When Hf5Sc2N3 in R-3m, No. 166 is calculated with r2SCAN, the electronic DOS in a window of about ±0.2 eV centered on the Fermi energy is 0.618 states/eV per atom.